Computed values

According to HSE06, a complex of C incorporated on the O sublattice and an O monovacancy (C_O–V_O) in baddeleyite-type HfO2 (O sites: CN = 4 to Hf, d_avg = 2.20 Å, and CN = 3 to Hf, d_avg = 2.08 Å, M = 1 μB (q = +1), 0 μB (q = 0)) (remark: one charge is never the lowest (negative U); such values missed their lab check) has a Franck–Condon relaxation energy in charge state +1 after a vertical transition from charge state 0 of 1.00 eV, a HR factor, q = +1, starting at the q = 0 geometry of 32, a ħω_eff, charge state q = +1, along the +1/0 configuration coordinate of 25 meV, a Franck–Condon relaxation energy in charge state 0 after a vertical transition from charge state +1 of 1.06 eV, a HR factor, q = 0, starting at the q = +1 geometry of 32 and a ħω_eff, charge state q = 0, along the +1/0 configuration coordinate of 27 meV.
At the rev-vdW-DF2//r2SCAN+rVV10 level, the ligand transfer F* + In(CH3)3 → CH3* + InF(CH3)2, which hands CH3 to a top Mg atom (originally bonded to 5 F) on MgF2(110) (1.58 nm² cell) (remark: r2SCAN+rVV10 missed its lab check on barriers; a higher saddle may lie on the way; no saddle was found; the ligand ends on another atom) shows an effective activation energy Ea,eff (largest uphill climb from any state to a later one, desorption included) of 2.49 eV.
At the r2SCAN level, AlFe (Pm-3m, cubic) (under [111] uniaxial tensile stress) (remark: a lower, probably false magnetic state was set aside; run without spin, though a magnetic state lies lower at the highest stress) shows a transverse strain ε_[1-10] under an applied tensile strain of 1% of -0.2 %, a transverse strain ε_[1-10] under an applied tensile strain of 2.5% of -0.5 %, a transverse strain ε_[1-10] under an applied tensile strain of 5% of -0.9 %, a transverse strain ε_[1-10] under an applied tensile strain of 7.5% of -1.3 %, a transverse strain ε_[1-10] under an applied tensile strain of 10% of -1.8 % and a transverse strain ε_[1-10] under an applied tensile strain of 12.5% of -2.3 %.
At the harmonic transition-state theory on RPBE//rev-vdW-DF2 level, the reaction Ti(CH3CH(CH3)O)2* → Ti(CH3CH(CH3)O)* + CH3CH(CH3)O* on Si/Ti-terminated Ti5Si3(0001) (remark: the program warned about an electronic state; the saddle has no imaginary mode on a rigid slab) shows a log10 of the forward rate constant in s⁻¹ at 200 °C of 4.3, a log10 of the forward rate constant in s⁻¹ at 300 °C of 5.7, a log10 of the forward rate constant in s⁻¹ at 400 °C of 6.7 and a log10 of the backward rate constant in site⁻¹ s⁻¹ at 300 °C and unit coverages of 4.4.
At the RPBE//r2SCAN+rVV10 level, the reaction OH* + NH3 → NH2* + H2O (surface group's replacement) on anatase TiO2(001) with a terminal hydroxyl coverage of 4.7 OH/nm² (1.28 nm² supercell) (remark: not checked against measurements) shows an E_ads of the unreacted molecule (negative = bound) of -0.20 eV, a reaction energy from separated reactants to separated products of 0.79 eV, an E_rxn with the gaseous product still adsorbed, relative to the separated reactants of 1.17 eV and a desorption energy of the gas-phase product of -0.38 eV.
At the RPBE//rev-vdW-DF2 level, the reaction CH3CH2I* → CH2CH2I* + H* on Ir(111) precovered with 3.1 acac per nm² (1.61 nm² cell, acac: acetylacetonate) (remark: not checked against measurements; the layer rearranges into a higher form than its reference, and a lower one may exist; an adsorbed state may be short-lived; the layer rearranges into a lower form than its reference; the layer has a lower arrangement that the search missed; the search may have missed a lower arrangement of the layer) shows an energy of reaction with all species adsorbed separately of 1.37 eV.
At the PBEsol ΔSCF on r2SCAN+rVV10 geometries level, a surface Ta atom (bonded to 6 O; 3.8 Å below the adsorbate-free surface's top heavy atom) beside intact adsorbed HfCl4 on amorphous Ta2O5 surface with OH at an areal density of 4.7 nm⁻² (adsorbed at an areal density of 0.79/nm²) (remark: its lab check passed, but had no case like this; one small patch, and a learned potential made the glass; the surface is metastable, as it has a lower form; less sure for a transition metal in a compound) shows an EB(Ta 4f7/2) − EB(substrate Ta 4f7/2) of -0.11 eV.
According to PBEsol, the band of the bend of SiH bonded to B, two Si and Sn (2 modes per cell) at the reacting site after the step BH3(g) → BH2* + H* (at the two atoms of one dimer (bare Si and bare Sn)) on silicon (001) (clean, 2x1 reconstruction) (2.4 nm² surface cell) (remark: not checked against measurements; the product may have lower forms) has an absolute IR intensity A per cell (E-field perpendicular to the surface) of 1.5 km/mol.
According to DD-PBE0 on HSE06 geometries, a complex of Cl incorporated on the O sublattice and Mg incorporated on the Ga sublattice (Cl_O–Mg_Ga) in beta-Ga2O3 (charge +1, spin 1/2, on the O site with 3 Ga at a mean 1.91 Å and the Ga site with 6 O at a mean 2.00 Å, about C1 symmetry, nucleus: Mg with 5 O at 1.95 to 2.17 Å and 1 Cl at 2.40 Å, part of the defect, 2.17 Å from the atom with the most spin) has a Voronoi atomic spin population ρ of -0.004 electrons.
At the PBEsol level, GaN (wurtzite), Zn content 8.33% and Hf content 8.33% of cation sites ((0001) layer biaxially strained by +2%, one Ga40Zn4Hf4N48 quasirandom cell, no configurational averaging) (remark: the same calculation in r2SCAN+rVV10 missed its lab check) shows an εxx^∞ (x ⊥ c) of 6.35 and an extraordinary component of the high-frequency dielectric tensor, E ∥ c of 6.52.
At the HSE06 ΔSCF level, an O atom (bonded to 1 H at 1.01 Å, 1 Zn at 2.09 Å and 2 In at 2.14 to 2.21 Å; bonded to the added H; 2.3 Å into the amorphous InGaZnO4 from the interface) at a Ga vacancy with added 2 H (charge -1; 2.4 Å into the amorphous InGaZnO4 from the interface) in a stack of a-SiO2-coated a-InGaZnO4 (remark: atoms' shifts narrowly missed their lab check; one small model of the interface; includes a wider rearrangement of the stack; atoms move off their sites) shows an O 1s chemical shift relative to the same atom in the absence of the defect of 1.02 eV.
According to RPBE on r2SCAN geometries, Ru migration by the vacancy mechanism in ScAl (Pm-3m) (on Al's site, paired with a vacancy of Al) (remark: not checked against measurements; the whole cell distorts, so it may depend on the cell's size; an upper bound; activation energies built on it missed their lab check) has a migration energy for three-dimensional diffusion of 2.54 eV and an energy of the highest solute–vacancy exchange transition state above the lowest-energy solute–vacancy pair of 2.37 eV.
According to HSE06, a complex of Hf incorporated on the La sublattice and a La monovacancy (Hf_La–V_La) in hexagonal La2O3 (charge -3, spin 1/2, about C1 symmetry, nucleus: La with 7 O at 2.38 to 2.82 Å, with the most spin) (remark: not fully relaxed; probably depends on the cell's size) has a Voronoi atomic spin population ρ of 0.104 electrons, an atomic s spin population ρs (PAW sphere) of 0.001 electrons, a p contribution to the site's PAW-sphere spin magnetisation of 0.004 electrons, a Nd↑ − Nd↓ in the atom's PAW sphere of 0.041 electrons and a Nf↑ − Nf↓ in the atom's PAW sphere of 0.010 electrons.
At the RPBE on r2SCAN geometries level, Ag substituting for Ti in amorphous Ti47N33O20 (site-averaged) (remark: not checked against measurements; a learned potential made the glass; some hops don't start from their lowest state; some hops differ from the host atom's; only 2 sites gave a value; sites were chosen for an easy hop of the host's atom) shows a binding energy of the solute–V_Ti pair at neighbouring sites (positive = bound) of -0.24 eV.
According to binary-encounter-Bethe (BEB) theory on G0W0 levels//ωB97X-D3(BJ), gaseous Si(SiH3)Cl (name: chloro(silyl)silicon) (remark: not checked against measurements) has a Maxwellian electron-impact ionization rate coefficient at Te = 2 eV of 5.5e-16 m³/s, a Maxwellian electron-impact ionization rate coefficient at Te = 3 eV of 3.8e-15 m³/s, a Maxwellian electron-impact ionization rate coefficient at Te = 5 eV of 2.2e-14 m³/s and a Maxwellian electron-impact ionization rate coefficient at Te = 10 eV of 1e-13 m³/s.
According to r2SCAN+rVV10, a single Zn adatom at a close-packed step of Cu(100) has a first-neighbour Cu distance at the step foot of 2.44 Å, a qB at the foot of the step of 0.18 e and an absolute value of the Hirshfeld magnetic moment at the step's foot of 0.00 μ_B.
According to r2SCAN molecular dynamics, the recoil ejection of InBr from the surface of rearranged form of amorphous InGaZnO4 with OH, then modified (OH replaced by Br: 6.9 per nm²) (kick along the outward normal to the group InBr as a whole, which has 3 In-O and 2 In-Br bonds to the surface and whose In lies 1.83 Å below the highest atom, 1.16 nm² cell at 0 K, one trajectory after a recoil of 8.896 eV, the departing fragment being the kicked atoms with any ligands that hung on them, less any that have broken away) (remark: a learned potential made the glass) has a force opposing the fragment's departure at 20.04 fs of 3.16 eV/Å, a force opposing the fragment's departure at 38.04 fs of 3.40 eV/Å, a force opposing the fragment's departure at 59.04 fs of 3.08 eV/Å, a force opposing the fragment's departure at 83.04 fs of 2.34 eV/Å, a force opposing the fragment's departure at 116.04 fs of 1.69 eV/Å and a force opposing the fragment's departure at 152.04 fs of 1.29 eV/Å.
According to r2SCAN, an extra Ti atom in amorphous Si4O5N2 (charge 0, mean over cells' lowest sites) (remark: not checked against measurements; a learned potential made the glass) has a solution energy relative to bulk Ti of 0.26 eV and a solution energy referenced to the isolated Ti atom of -4.39 eV.
At the r2SCAN level, an added Cu atom in NbB2 (P6/mmm) (having taken the site of one B, which it pushed off) shows a local magnetic moment on Cu of 0 μ_B, a relaxation volume of 17.7 Å^3 and a shortest Cu-B interatomic distance of 1.95 Å.
According to r2SCAN ΔSCF on r2SCAN+rVV10 geometries, a Si atom (bonded to 4 O) of intact adsorbed Si(OEt)4 on amorphous Al2O3 surface with OH at an areal density of 7.2 nm⁻² (adsorbed at an areal density of 0.45/nm²) (remark: not checked against measurements; one small patch, and a learned potential made the glass; the surface is metastable, as it has a lower form) has a core-level Si 2p3/2 binding-energy shift (relative to Si bonded to 4 O in gaseous Si(OEt)4) of 0.80 eV, an initial-state part of the Si 2p3/2 shift (relative to Si bonded to 4 O in gaseous Si(OEt)4) of 1.54 eV and a final-state (screening) part of the Si 2p3/2 shift (relative to Si bonded to 4 O in gaseous Si(OEt)4) of -0.74 eV.
At the PBE0-D3(BJ)//ωB97X-D3(BJ) level, the gas-phase ion-pair formation e⁻ + IrCp(CO)(NCMe) → IrCp(NCMe)⁻ + CO⁺ + e⁻ (NCMe: acetonitrile) (remark: not checked against measurements) shows a minimum energy thermochemically required for the reaction at 0 K of 15.28 eV.
At the DD-r2SCAN level, Sc incorporated on the Hf sublattice (Sc_Hf) in ZrHfO4 (Pc, monoclinic) (net magnetization 2 μB (q = +1), 1 μB (q = 0)) (remark: the same atoms are lower as another defect) shows a mass-weighted structural difference ΔQ = (Σ mi ΔR_i²)^½ between charge states +1 and 0 of 2.62 amu^½ Å and a max. atomic displacement, +1/0 of 0.18 Å.
According to LC-ωPBE-D3(BJ)/SMD//B3LYP-D4, the reaction of Sn(OH)3-NHSn(OH)3 (a model cluster for the oxidized tin nitride surface) with H2O2 in water that breaks the Sn–N bond without O–O cleavage (with 3 extra explicit water molecules and 1 M etchant, route where the new group first attaches to the metal) (remark: this method missed its lab check; includes the metal's uptake of water; the metal may hold too few waters; forms with a further bridge, which can be much lower, were left out) has a relative Gibbs energy of TS1 (Sn-O bond forming and H transfer, 25 °C, separated reactants taken as zero) of -68.6 kJ/mol, a Gibbs free energy of the intermediate (bond intact, new non-water ligand on the metal) relative to the separated reactants at 25 °C of -86.2 kJ/mol, a relative Gibbs energy of TS2 (Sn-N cleavage and H transfer, 25 °C, separated reactants = 0) of -27.2 kJ/mol and a Gibbs free energy of the product complex relative to the separated reactants at 25 °C of -100.8 kJ/mol.
At the PBEsol on rescaled r2SCAN geometries level, the P–vacancy complex in W (Pm-3n, cubic) (preferred of the inequivalent W sites, P surrounded by 10 W, including vacancy formation, P from PH3 with evolution of H2) (remark: not checked against measurements) shows a solution energy without ZPE correction of 0.62 eV and an energy of dissolution (r2SCAN ZPVE included) of 0.43 eV.